hexagonal molybdenum phosphide (MoP) (space group P$\bar{6}$m2), free-standing [2$\bar{1}$$\bar{1}$0] nanowire (d = 1.21 nm), one 26-atom Mo$_{13}$P$_{13}$ unit per period, alternative magnetic configuration with atomic moments totaling 0.63 μB, the largest 0.27 μB by PBEsol on rescaled r2SCAN geometries (remark: functionals differ widely on its moments) → E − E$_{ref}$ per 26-atom cell (ref. = spin state with local moments up to 0.12 μB and a summed moment of 0.36 μB) 0.004 eV